Calculated properties

We ran G0W0@ωB97X-D3(BJ)//ωB97X-D3(BJ) on gaseous SeF3 (name: selenium trifluoride) (remark: not checked against measurements) and found that its binding energy of the occupied level numbered 1 from the HOMO, degenerate sets counted once is 11.3 eV, its binding energy of the occupied level numbered 2 from the HOMO, degenerate sets counted once is 13.1 eV, its binding energy of the occupied level numbered 3 from the HOMO, degenerate sets counted once is 13.6 eV, its binding energy of the occupied level numbered 4 from the HOMO, degenerate sets counted once is 14.7 eV, its binding energy of the occupied level numbered 5 from the HOMO, degenerate sets counted once is 15.0 eV and its binding energy of the occupied level numbered 6 from the HOMO, degenerate sets counted once is 15.2 eV. When gaseous ScCl2(NHtBu) (name: (tert-butylamido)dichloroscandium) is calculated with G0W0@ωB97X-D3(BJ)//ωB97X-D3(BJ) (remark: not checked against measurements), the binding energy of the occupied level numbered 1 from the HOMO, degenerate sets counted once is 9.4 eV, the binding energy of the occupied level numbered 2 from the HOMO, degenerate sets counted once is 11.3 eV, the binding energy of the occupied level numbered 3 from the HOMO, degenerate sets counted once is 11.5 eV, the binding energy of the occupied level numbered 4 from the HOMO, degenerate sets counted once is 11.6 eV, the binding energy of the occupied level numbered 5 from the HOMO, degenerate sets counted once is 11.7 eV and the binding energy of the occupied level numbered 6 from the HOMO, degenerate sets counted once is 12.1 eV. When gaseous ZnMe(OAc) (name: (acetato)(methyl)zinc) is calculated with G0W0@ωB97X-D3(BJ)//ωB97X-D3(BJ), the binding energy of the occupied level numbered 1 from the HOMO, degenerate sets counted once is 10.4 eV. We ran G0W0@ωB97X-D3(BJ)//ωB97X-D3(BJ) on gaseous NbF (name: niobium monofluoride) (remark: not checked against measurements) and found that its binding energy of the occupied level numbered 1 from the HOMO, degenerate sets counted once is 7.4 eV, its binding energy of the occupied level numbered 2 from the HOMO, degenerate sets counted once is 7.4 eV, its binding energy of the occupied level numbered 3 from the HOMO, degenerate sets counted once is 7.9 eV, its binding energy of the occupied level numbered 4 from the HOMO, degenerate sets counted once is 14.1 eV, its binding energy of the occupied level numbered 5 from the HOMO, degenerate sets counted once is 14.5 eV and its binding energy of the occupied level numbered 6 from the HOMO, degenerate sets counted once is 14.7 eV. We ran G0W0@ωB97X-D3(BJ)//ωB97X-D3(BJ) on gaseous NbF5(NHMe2) (name: (dimethylamine)pentafluoroniobium) (remark: not checked against measurements) and found that its binding energy of the occupied level numbered 1 from the HOMO, degenerate sets counted once is 12.0 eV, its binding energy of the occupied level numbered 2 from the HOMO, degenerate sets counted once is 14.0 eV, its binding energy of the occupied level numbered 3 from the HOMO, degenerate sets counted once is 14.3 eV, its binding energy of the occupied level numbered 4 from the HOMO, degenerate sets counted once is 14.4 eV, its binding energy of the occupied level numbered 5 from the HOMO, degenerate sets counted once is 14.6 eV and its binding energy of the occupied level numbered 6 from the HOMO, degenerate sets counted once is 15.0 eV. We ran G0W0@ωB97X-D3(BJ)//ωB97X-D3(BJ) on gaseous Sr(C5Me5) (name: (pentamethylcyclopentadienyl)strontium) (remark: not checked against measurements) and found that its binding energy of the occupied level numbered 1 from the HOMO, degenerate sets counted once is 5.1 eV, its binding energy of the occupied level numbered 2 from the HOMO, degenerate sets counted once is 7.4 eV, its binding energy of the occupied level numbered 3 from the HOMO, degenerate sets counted once is 11.2 eV, its binding energy of the occupied level numbered 4 from the HOMO, degenerate sets counted once is 11.3 eV, its binding energy of the occupied level numbered 5 from the HOMO, degenerate sets counted once is 12.1 eV and its binding energy of the occupied level numbered 6 from the HOMO, degenerate sets counted once is 13.2 eV. When gaseous MoCpCl(CO) (name: carbonylchloro(cyclopentadienyl)molybdenum) is calculated with G0W0@ωB97X-D3(BJ)//ωB97X-D3(BJ) (remark: not checked against measurements), the binding energy of the occupied level numbered 1 from the HOMO, degenerate sets counted once is 7.3 eV, the binding energy of the occupied level numbered 2 from the HOMO, degenerate sets counted once is 8.0 eV, the binding energy of the occupied level numbered 3 from the HOMO, degenerate sets counted once is 10.0 eV, the binding energy of the occupied level numbered 4 from the HOMO, degenerate sets counted once is 10.3 eV, the binding energy of the occupied level numbered 5 from the HOMO, degenerate sets counted once is 10.8 eV and the binding energy of the occupied level numbered 6 from the HOMO, degenerate sets counted once is 11.1 eV. When gaseous AsO2H (name: hydridodioxoarsenic) is calculated with G0W0@ωB97X-D3(BJ)//ωB97X-D3(BJ), the binding energy of the occupied level numbered 1 from the HOMO, degenerate sets counted once is 12.1 eV, the binding energy of the occupied level numbered 2 from the HOMO, degenerate sets counted once is 14.1 eV, the binding energy of the occupied level numbered 3 from the HOMO, degenerate sets counted once is 14.5 eV and the binding energy of the occupied level numbered 4 from the HOMO, degenerate sets counted once is 15.7 eV. We ran G0W0@ωB97X-D3(BJ)//ωB97X-D3(BJ) on gaseous Sc(MeCp)3 (name: tris(methylcyclopentadienyl)scandium) (remark: not checked against measurements) and found that its binding energy of the occupied level numbered 1 from the HOMO, degenerate sets counted once is 6.8 eV, its binding energy of the occupied level numbered 2 from the HOMO, degenerate sets counted once is 8.1 eV, its binding energy of the occupied level numbered 3 from the HOMO, degenerate sets counted once is 8.4 eV, its binding energy of the occupied level numbered 4 from the HOMO, degenerate sets counted once is 8.8 eV, its binding energy of the occupied level numbered 5 from the HOMO, degenerate sets counted once is 12.1 eV and its binding energy of the occupied level numbered 6 from the HOMO, degenerate sets counted once is 12.1 eV. We ran G0W0@ωB97X-D3(BJ)//ωB97X-D3(BJ) on gaseous MoF2 (name: molybdenum difluoride) (remark: not checked against measurements) and found that its binding energy of the occupied level numbered 1 from the HOMO, degenerate sets counted once is 9.0 eV, its binding energy of the occupied level numbered 2 from the HOMO, degenerate sets counted once is 9.1 eV, its binding energy of the occupied level numbered 3 from the HOMO, degenerate sets counted once is 10.2 eV, its binding energy of the occupied level numbered 4 from the HOMO, degenerate sets counted once is 14.3 eV, its binding energy of the occupied level numbered 5 from the HOMO, degenerate sets counted once is 14.7 eV and its binding energy of the occupied level numbered 6 from the HOMO, degenerate sets counted once is 15.3 eV. We ran G0W0@ωB97X-D3(BJ)//ωB97X-D3(BJ) on gaseous Y(MeCp)3 (name: tris(methylcyclopentadienyl)yttrium) (remark: not checked against measurements) and found that its binding energy of the occupied level numbered 1 from the HOMO, degenerate sets counted once is 7.1 eV, its binding energy of the occupied level numbered 2 from the HOMO, degenerate sets counted once is 8.2 eV, its binding energy of the occupied level numbered 3 from the HOMO, degenerate sets counted once is 8.8 eV, its binding energy of the occupied level numbered 4 from the HOMO, degenerate sets counted once is 12.0 eV, its binding energy of the occupied level numbered 5 from the HOMO, degenerate sets counted once is 12.2 eV and its binding energy of the occupied level numbered 6 from the HOMO, degenerate sets counted once is 12.5 eV. We ran G0W0@ωB97X-D3(BJ)//ωB97X-D3(BJ) on gaseous Al(OMe) (name: methoxoaluminium) and found that its binding energy of the occupied level numbered 1 from the HOMO, degenerate sets counted once is 8.9 eV. When gaseous Ge(NH2)2 (name: diamidogermanium) is calculated with G0W0@ωB97X-D3(BJ)//ωB97X-D3(BJ), the binding energy of the occupied level numbered 1 from the HOMO, degenerate sets counted once is 9.4 eV, the binding energy of the occupied level numbered 2 from the HOMO, degenerate sets counted once is 9.4 eV, the binding energy of the occupied level numbered 3 from the HOMO, degenerate sets counted once is 10.6 eV, the binding energy of the occupied level numbered 4 from the HOMO, degenerate sets counted once is 13.4 eV, the binding energy of the occupied level numbered 5 from the HOMO, degenerate sets counted once is 16.2 eV and the binding energy of the occupied level numbered 6 from the HOMO, degenerate sets counted once is 16.8 eV. We ran G0W0@ωB97X-D3(BJ)//ωB97X-D3(BJ) on gaseous FeMe2 (name: dimethyliron) (remark: not checked against measurements) and found that its binding energy of the occupied level numbered 1 from the HOMO, degenerate sets counted once is 9.1 eV, its binding energy of the occupied level numbered 2 from the HOMO, degenerate sets counted once is 9.3 eV, its binding energy of the occupied level numbered 3 from the HOMO, degenerate sets counted once is 10.4 eV, its binding energy of the occupied level numbered 4 from the HOMO, degenerate sets counted once is 11.1 eV, its binding energy of the occupied level numbered 5 from the HOMO, degenerate sets counted once is 12.1 eV and its binding energy of the occupied level numbered 6 from the HOMO, degenerate sets counted once is 12.5 eV. We ran G0W0@ωB97X-D3(BJ)//ωB97X-D3(BJ) on gaseous Ir(PF3) (name: (trifluorophosphine)iridium) (remark: not checked against measurements) and found that its binding energy of the occupied level numbered 1 from the HOMO, degenerate sets counted once is 8.1 eV, its binding energy of the occupied level numbered 2 from the HOMO, degenerate sets counted once is 8.6 eV, its binding energy of the occupied level numbered 3 from the HOMO, degenerate sets counted once is 8.9 eV, its binding energy of the occupied level numbered 4 from the HOMO, degenerate sets counted once is 9.0 eV, its binding energy of the occupied level numbered 5 from the HOMO, degenerate sets counted once is 9.6 eV and its binding energy of the occupied level numbered 6 from the HOMO, degenerate sets counted once is 10.1 eV. We ran G0W0@ωB97X-D3(BJ)//ωB97X-D3(BJ) on gaseous InMe(NiPr2) (name: (diisopropylamido)(methyl)indium) (remark: not checked against measurements) and found that its binding energy of the occupied level numbered 1 from the HOMO, degenerate sets counted once is 6.9 eV, its binding energy of the occupied level numbered 2 from the HOMO, degenerate sets counted once is 7.6 eV, its binding energy of the occupied level numbered 3 from the HOMO, degenerate sets counted once is 9.4 eV, its binding energy of the occupied level numbered 4 from the HOMO, degenerate sets counted once is 9.9 eV, its binding energy of the occupied level numbered 5 from the HOMO, degenerate sets counted once is 11.4 eV and its binding energy of the occupied level numbered 6 from the HOMO, degenerate sets counted once is 11.8 eV. When gaseous Ta(OMe)5 (name: pentamethoxotantalum) is calculated with G0W0@ωB97X-D3(BJ)//ωB97X-D3(BJ) (remark: not checked against measurements), the binding energy of the occupied level numbered 1 from the HOMO, degenerate sets counted once is 10.1 eV, the binding energy of the occupied level numbered 2 from the HOMO, degenerate sets counted once is 10.4 eV, the binding energy of the occupied level numbered 3 from the HOMO, degenerate sets counted once is 10.6 eV, the binding energy of the occupied level numbered 4 from the HOMO, degenerate sets counted once is 11.0 eV, the binding energy of the occupied level numbered 5 from the HOMO, degenerate sets counted once is 11.5 eV and the binding energy of the occupied level numbered 6 from the HOMO, degenerate sets counted once is 11.7 eV. We ran G0W0@ωB97X-D3(BJ)//ωB97X-D3(BJ) on gaseous IrF2 (name: iridium difluoride) (remark: not checked against measurements) and found that its binding energy of the occupied level numbered 1 from the HOMO, degenerate sets counted once is 9.9 eV, its binding energy of the occupied level numbered 2 from the HOMO, degenerate sets counted once is 11.0 eV, its binding energy of the occupied level numbered 3 from the HOMO, degenerate sets counted once is 11.2 eV, its binding energy of the occupied level numbered 4 from the HOMO, degenerate sets counted once is 11.7 eV, its binding energy of the occupied level numbered 5 from the HOMO, degenerate sets counted once is 14.6 eV and its binding energy of the occupied level numbered 6 from the HOMO, degenerate sets counted once is 15.3 eV. When gaseous Sn(SH) (name: (sulfanyl)tin) is calculated with G0W0@ωB97X-D3(BJ)//ωB97X-D3(BJ) (remark: not checked against measurements), the binding energy of the occupied level numbered 1 from the HOMO, degenerate sets counted once is 7.1 eV, the binding energy of the occupied level numbered 2 from the HOMO, degenerate sets counted once is 9.7 eV, the binding energy of the occupied level numbered 3 from the HOMO, degenerate sets counted once is 9.9 eV, the binding energy of the occupied level numbered 4 from the HOMO, degenerate sets counted once is 12.9 eV, the binding energy of the occupied level numbered 5 from the HOMO, degenerate sets counted once is 13.3 eV and the binding energy of the occupied level numbered 6 from the HOMO, degenerate sets counted once is 14.6 eV. When gaseous MoCl2(NCMe)2 (name: bis(acetonitrile)dichloromolybdenum) is calculated with G0W0@ωB97X-D3(BJ)//ωB97X-D3(BJ) (remark: not checked against measurements), the binding energy of the occupied level numbered 1 from the HOMO, degenerate sets counted once is 6.7 eV, the binding energy of the occupied level numbered 2 from the HOMO, degenerate sets counted once is 6.8 eV, the binding energy of the occupied level numbered 3 from the HOMO, degenerate sets counted once is 7.5 eV, the binding energy of the occupied level numbered 4 from the HOMO, degenerate sets counted once is 7.7 eV, the binding energy of the occupied level numbered 5 from the HOMO, degenerate sets counted once is 9.4 eV and the binding energy of the occupied level numbered 6 from the HOMO, degenerate sets counted once is 9.7 eV. We ran G0W0@ωB97X-D3(BJ)//ωB97X-D3(BJ) on gaseous AlF2Cl (name: chlorodifluoroaluminium) and found that its binding energy of the occupied level numbered 1 from the HOMO, degenerate sets counted once is 12.9 eV. We ran G0W0@ωB97X-D3(BJ)//ωB97X-D3(BJ) on gaseous Ga(NEt2) (name: (diethylamido)gallium) and found that its binding energy of the occupied level numbered 1 from the HOMO, degenerate sets counted once is 8.0 eV. When gaseous Si(nBu)Cl3 (name: butyltrichlorosilane) is calculated with G0W0@ωB97X-D3(BJ)//ωB97X-D3(BJ), the binding energy of the occupied level numbered 1 from the HOMO, degenerate sets counted once is 11.1 eV, the binding energy of the occupied level numbered 2 from the HOMO, degenerate sets counted once is 11.7 eV, the binding energy of the occupied level numbered 3 from the HOMO, degenerate sets counted once is 12.1 eV, the binding energy of the occupied level numbered 4 from the HOMO, degenerate sets counted once is 12.4 eV, the binding energy of the occupied level numbered 5 from the HOMO, degenerate sets counted once is 12.8 eV and the binding energy of the occupied level numbered 6 from the HOMO, degenerate sets counted once is 12.8 eV. When gaseous Si(OH)2 (name: dihydroxosilicon) is calculated with G0W0@ωB97X-D3(BJ)//ωB97X-D3(BJ), the binding energy of the occupied level numbered 1 from the HOMO, degenerate sets counted once is 9.8 eV, the binding energy of the occupied level numbered 2 from the HOMO, degenerate sets counted once is 12.5 eV, the binding energy of the occupied level numbered 3 from the HOMO, degenerate sets counted once is 13.6 eV, the binding energy of the occupied level numbered 4 from the HOMO, degenerate sets counted once is 13.6 eV, the binding energy of the occupied level numbered 5 from the HOMO, degenerate sets counted once is 14.6 eV and the binding energy of the occupied level numbered 6 from the HOMO, degenerate sets counted once is 18.1 eV. We ran G0W0@ωB97X-D3(BJ)//ωB97X-D3(BJ) on gaseous WOCl4(NHMe2) (name: tetrachloro(dimethylamine)oxotungsten) (remark: not checked against measurements) and found that its binding energy of the occupied level numbered 1 from the HOMO, degenerate sets counted once is 10.7 eV, its binding energy of the occupied level numbered 2 from the HOMO, degenerate sets counted once is 11.1 eV, its binding energy of the occupied level numbered 3 from the HOMO, degenerate sets counted once is 11.4 eV, its binding energy of the occupied level numbered 4 from the HOMO, degenerate sets counted once is 11.5 eV, its binding energy of the occupied level numbered 5 from the HOMO, degenerate sets counted once is 11.6 eV and its binding energy of the occupied level numbered 6 from the HOMO, degenerate sets counted once is 12.3 eV. When gaseous C2F5CH2OH (name: 2,2,3,3,3-pentafluoro-1-propanol) is calculated with G0W0@ωB97X-D3(BJ)//ωB97X-D3(BJ), the binding energy of the occupied level numbered 1 from the HOMO, degenerate sets counted once is 11.9 eV, the binding energy of the occupied level numbered 2 from the HOMO, degenerate sets counted once is 13.5 eV, the binding energy of the occupied level numbered 3 from the HOMO, degenerate sets counted once is 14.1 eV, the binding energy of the occupied level numbered 4 from the HOMO, degenerate sets counted once is 15.7 eV, the binding energy of the occupied level numbered 5 from the HOMO, degenerate sets counted once is 16.0 eV and the binding energy of the occupied level numbered 6 from the HOMO, degenerate sets counted once is 16.6 eV. When gaseous RuOF4 (name: tetrafluorooxoruthenium) is calculated with G0W0@ωB97X-D3(BJ)//ωB97X-D3(BJ) (remark: not checked against measurements), the binding energy of the occupied level numbered 1 from the HOMO, degenerate sets counted once is 12.4 eV, the binding energy of the occupied level numbered 2 from the HOMO, degenerate sets counted once is 14.5 eV, the binding energy of the occupied level numbered 3 from the HOMO, degenerate sets counted once is 15.0 eV, the binding energy of the occupied level numbered 4 from the HOMO, degenerate sets counted once is 15.4 eV, the binding energy of the occupied level numbered 5 from the HOMO, degenerate sets counted once is 16.0 eV and the binding energy of the occupied level numbered 6 from the HOMO, degenerate sets counted once is 16.6 eV. When gaseous MoH6 (name: molybdenum hexahydride) is calculated with G0W0@ωB97X-D3(BJ)//ωB97X-D3(BJ) (remark: not checked against measurements), the binding energy of the occupied level numbered 1 from the HOMO, degenerate sets counted once is 10.7 eV, the binding energy of the occupied level numbered 2 from the HOMO, degenerate sets counted once is 11.6 eV, the binding energy of the occupied level numbered 3 from the HOMO, degenerate sets counted once is 12.0 eV and the binding energy of the occupied level numbered 4 from the HOMO, degenerate sets counted once is 14.1 eV.